When an In atom (bonded to 6 O; 2.70 Å from the defect) at interstitial H (charge -1; as a hydroxyl; nearest metals In at 2.7 Å, In at 2.7 Å, In at 2.7 Å, In at 2.8 Å and Ga at 3.1 Å) in non-crystalline In–Ga–Zn oxide with [In]:[Ga]:[Zn] = 3:1:1 is calculated with HSE06 on r2SCAN geometries (remark: such values missed their lab check, which had only other elements; a learned potential made the glass; metals trap two of the electrons, and in HSE06 such forms are almost never as stable as charge +1; includes a lasting rearrangement of the glass), the ¹¹⁵In C_Q is 147 MHz.
When an In atom (bonded to 5 O and 1 H; to 5 O without the defect; 1.94 Å from the defect) at an O vacancy holding two H (charge 0; as two H on metals; the missing O was bonded to 2 In and 2 Zn; nearest metals In at 2.1 Å, Zn at 2.3 Å, In at 2.4 Å, Zn at 2.6 Å and Zn at 3.7 Å) in amorphous In-Ga-Zn oxide (In:Ga:Zn = 5:1:3) is calculated with DFT (r2SCAN) (remark: such values missed their lab check, which had only other elements; a learned potential made the glass), the ¹¹⁵In C_Q is 191 MHz and the EFG asymmetry parameter η is 0.51.
When monoclinic (P21/c) ZrO2 with Ga on 6.25% of the cation sites and compensating vacancies on 1.56% of the O sites (clamped to the polar phase's (111) plane at +1% biaxial strain, in its own lowest orientation, one quasi-random Zr30Ga2O63 cell) is calculated with r2SCAN+rVV10, the mean net Bader charge of Zr is 2.67 e.
We ran r2SCAN+rVV10 on polar Pca2₁ ZrO2 containing La on 6.25% of cation sites together with compensating O-site vacancies on 1.56% of O sites ((111) film at +2% biaxial strain, one quasi-random Zr30La2O63 cell) and found that its mean net Bader charge of Zr is 2.69 e.
When C2H5 adsorbed on Mo(110) precovered with 2.3 (Cp) per nm² (1.75 nm² cell) is calculated with r2SCAN+rVV10//rev-vdW-DF2 (remark: the same calculation in rev-vdW-DF2 missed its lab check on clean surfaces), the formation energy relative to CH4(g) and H2(g) is 0.52 eV.
We ran r2SCAN-D4/SMD//B3LYP-D4 on HF + Ti(OH)3(OTiF2(OH)) → TiF3(OH) + Ti(OH)4 (in water) (undissociated molecules at 1 mol/L in pure water, no explicit solvent) (remark: checked against only a few measurements; the continuum hydrates HF too weakly) and found that its free energy of reaction ΔGr (T = 25 °C) is -23.1 kJ/mol.
We ran RPBE//r2SCAN+rVV10 on the reaction Ga (adatom) + As (top layer) → Ga (top layer) + As (adatom) (an adatom's exchange into the top layer) on clean Si(001)-2x1, As top layer (2.36 nm² cell) (remark: not checked against measurements) and found that its energy barrier is 1.51 eV and its reverse barrier height Eb,rev is 1.17 eV.
When interstitial O near the interface of orthorhombic Hf0.5Zr0.5O2(100) on amorphous SiO2 (4.8 Å into the amorphous SiO2 from interface 1, bonded to 2 Si at charge 0, bonded to 2 Si at charge -2) is calculated with TASK (remark: one site in one model; the defect moves or rebonds away from this site; its depth differs with its charge; the same calculation in HSE06 missed its lab check), the effective correlation energy U_eff at charge state -1 is 0.27 eV.
When Cl_O–Sc_Zr in monoclinic zirconium oxide (charge +1, spin 1/2, on the O site with 3 Zr at a mean 2.09 Å, about C1 symmetry, nucleus: O with 2 Zr at 2.18 to 2.26 Å, 1 Sc at 2.30 Å and 1 Cl at 2.40 Å, with the most spin) is calculated with PBEsol on HSE06 geometries (remark: this charge is never the stable one), the ¹⁷O isotropic hyperfine coupling constant is -26.7 MHz, the anisotropic part b of the ¹⁷O hyperfine interaction (A∥ = a_iso + 2b) is -91.7 MHz, the ¹⁷O CQ is -9.68 MHz and the Voronoi spin population of the atom is 0.608 electrons.
We ran DFT (PBEsol) on Mo at the (310)[001] Σ5 STGB of bcc W (1.26 solute atoms per nm²) (remark: the same calculation in r2SCAN missed its lab check) and found that its segregation energy at the most stable site, relative to the most stable site in bulk W (negative = bound) is -0.10 eV.
We ran hybrid DFT (HSE06) on Al- and H-doped o-ZrO2 (Pca2₁), Al on 6.25% of cation sites and H on 3.12% of anion sites (stress-free, one quasi-random Zr30Al2O62H2 cell) and found that its mean static k value at fixed strain is 24.8, its static k value along the long a-axis at fixed strain is 20.4, its static dielectric constant along b at fixed strain is 26.6 and its clamped static relative permittivity along the polar axis c is 27.4.
When the dissociation of adsorbed NO into adsorbed N and O on the Al-terminated (110) surface of D0₂₃-type ZrAl3 is calculated with harmonic transition-state theory on rev-vdW-DF2 (remark: this method missed its lab check on barriers), the decadic logarithm of the forward rate coefficient in s⁻¹ at 200 °C is 11.9, the decadic logarithm of the forward rate coefficient in s⁻¹ at 300 °C is 12.1, the decadic logarithm of the forward rate coefficient in s⁻¹ at 400 °C is 12.3 and the log10 of the backward rate constant in site⁻¹ s⁻¹ at 300 °C and unit coverages is -18.3.
When an N atom (in C6H18N3Ti; bonded to 2 C and Ti; one of 2 alike) of the adsorbed product of the step Ti(NMe2)4 → Ti(NMe2)3* + NMe2* on clean InP(110) (coverage 0.68 per nm²) is calculated with r2SCAN+rVV10 (remark: the product may have lower forms), the interatomic distance between bonded N and C atoms is 1.45 Å, the interatomic distance between bonded N and Ti atoms is 1.87 Å and the height above the topmost non-hydrogen atom of the adsorbate-free surface is 2.9 Å.
When a vacancy of B next to interstitial H in BN in F-43m (charge -1, C1 but nearly C3v symmetry, atom: the defect's H, with 1 N as neighbours) is calculated with DFT (r2SCAN), the H···N distance to the nearest acceptor that the N–H bond points toward is 1.91 Å, the N···N distance to the nearest acceptor that the N–H bond points toward is 2.71 Å and the ∠N–H···N (nearest acceptor faced by N–H) is 131 degrees.
We ran hybrid DFT (HSE06) on F_i–O_i in zinc blende GeSi (an ordered alloy, charge 0, spin 1/2, about Cs symmetry) (remark: this charge is never the stable one; sensitive to the k-mesh) and found that its spin population summed over all F atoms is 0.01 electrons, its spin population summed over all Ge atoms is 0.62 electrons, its spin population summed over all O atoms is 0.05 electrons and its spin population summed over all Si atoms is 0.32 electrons.
We ran LAK on r2SCAN geometries on an O atom (bonded to 3 Ga; 2.49 Å from the defect) at interstitial H (charge -1; as H on metal; nearest metals Ga at 1.7 Å, In at 1.9 Å, Ga at 2.9 Å, Ga at 3.0 Å and In at 3.5 Å) in In-Ga-O in the amorphous phase (In:Ga at. ratio 1:1) (remark: such values missed their lab check; a learned potential made the glass; usually not the lowest form at this charge) and found that its ¹⁷O quadrupolar coupling constant C_Q is 4.45 MHz.
We ran hybrid DFT (HSE06) on interstitial C near the interface of nitrided SiO2 on the polar faces of 4H-SiC (5.6 Å into the amorphous SiO2 from interface 2, the C face, (000-1), of 4H-SiC against nitrided SiO2, bonded to 2 O + 1 Si at charge +2, bonded to 1 O + 2 Si at charge -2, Fermi level at the VBM of 4H-SiC, against graphite) (remark: one site in one model; not converged with the cell's size; not checked against measurements) and found that its defect formation energy in charge state +2 is 2.24 eV.
We ran DFT (r2SCAN) on migration of the tin interstitial in niobium diboride (NbB2) in P6/mmm, #191 and found that its Sn magnetic moment at the saddle point is 0 μ_B, its transition-state relaxation volume is 36.3 Å^3, its shortest Sn–B separation in the transition-state geometry is 2.37 Å and its shortest Sn–Nb separation in the transition-state geometry is 2.59 Å.
We ran ωB97M-V//ωB97X-D3(BJ) on the gas-phase ion-pair formation e⁻ + Co(MeCp)(C4H6) → Co(MeCp)⁻ + 1,3-C4H6⁺ + e⁻ (ligand: butadiene) (remark: not checked against measurements; the double hybrid and the other functionals disagree) and found that its Eth (thermochemical, 0 K) is 10.40 eV.
When the reaction OH* + HCOOH → O2CH* + H2O (surface group's replacement) on hydroxylated hexagonal La2O3(0001), with 10.0 OH per nm² (1.20 nm² cell) is calculated with r2SCAN+rVV10 (remark: not checked against measurements; no saddle was found; the product isn't quite the equation's), the E_act, measured from the start of the reaction coordinate is 0.00 eV and the overall energy barrier including desorption (largest rise from any state to a later one) is 0.41 eV.
When Ag on Si's site in β-Si3N4 in P63/m (charge -1, spin 1, about Cs symmetry, nucleus: N with 3 Si at 1.72 to 1.74 Å, 4.62 Å from the atom with the most spin) is calculated with PBEsol on HSE06 geometries, the ¹⁴N isotropic hyperfine coupling constant is 3.26 MHz, the ¹⁴N dipolar HFCC A_dip (A∥ = A_iso + 2A_dip) is 1.37 MHz, the e²Qq/h (¹⁴N) is -1.90 MHz and the Voronoi spin population of the atom is 0.052 electrons.
When Cu_i in diamond cubic elemental silicon (neutral, 1 unpaired electron) is calculated with PBEsol (partly with r2SCAN force constants) + T-matrix and Boltzmann transport (remark: the same calculation in r2SCAN missed its lab check; leaves out scattering by the defect's spin or reorientation; sensitive to a small gap between the defect's levels), the lattice thermal conductivity (LTC) with 1 × 10^17 defects/cm^3 at T = 300 K is 130 W/(m·K), the lattice component of the thermal conductivity at 300 K with 1 × 10¹⁸ defects per cm³ is 125 W/(m·K), the lattice thermal conductivity (LTC) with 1 × 10^19 defects/cm^3 at T = 300 K is 107 W/(m·K), the lattice thermal conductivity at 300 K for a defect concentration of 1 × 10²⁰ cm⁻³ is 64.7 W/(m·K) and the lattice thermal conductivity κL (300 K, 1e21 defects/cm³) is 24.8 W/(m·K).
When an O atom (bonded to 3 In; to 3 In and 1 Ga without the defect; 3.03 Å from the defect) at an O vacancy with one H 3.2 Å away (charge -1; as H on metal; the missing O was bonded to 2 In, 1 Ga and 1 Zn; the metals nearest to the vacant site are Ga at 1.5 Å, In at 1.9 Å, In at 2.1 Å, Ga at 3.7 Å and In at 3.8 Å) in non-crystalline In–Ga–Zn oxide with [In]:[Ga]:[Zn] = 4:1:1 is calculated with DFT (r2SCAN) (remark: such values missed their lab check; a learned potential made the glass; it may ionize in a larger cell; metals trap two of the electrons, and in HSE06 such forms are almost never as stable as charge +1; includes a lasting rearrangement of the glass), the ¹⁷O quadrupolar coupling constant C_Q is -5.25 MHz and the EFG asymmetry parameter η is 0.45.
We ran DFT (r2SCAN) on Ni_Cd in zinc blende cadmium(II) telluride (net spin 2 μB at charge 0 and 1 μB at charge -1) (remark: from an extrapolated curve; such barriers missed their lab check, and real ones can be far lower) and found that its classical thermal barrier for hole capture from the 1D configuration-coordinate model, starting charge state -1 is 1.19 eV.